{"formula": "Cr4MoNb", "sg": "F-43m, #216", "case": "Re_Mo defect, 1-in-4 replacement", "xc": "PBEsol", "energy of substitution [eV]": -0.14}
{"formula": "IrWNbO9", "sg": "P3, #143", "case": "Cl_O defect (next to 1 Ir and 1 W), 1-in-27 replacement", "xc": "HSE06", "remark": "doubtful: the cell isn't fully relaxed", "energy of substitution [eV]": -1.00}
{"formula": "La4As2SbBi", "sg": "P2/m", "case": "Sr substituting for La (next to 3 As, 2 Bi and 1 Sb), 1 in 16", "xc": "r2SCAN+D3(BJ)", "energy of substitution [eV]": 1.12}
{"formula": "PtBa6As2", "sg": "P-1, #2", "case": "Pd_Pt defect, 1-in-4 replacement", "xc": "HSE06", "energy of substitution [eV]": 0.56}